First-principles data

TaRe [Pm3̄m] by DFT-HSE06 (remark: doubtful: it includes the strain energy of another functional's geometry) → formation energy -0.61 eV/atom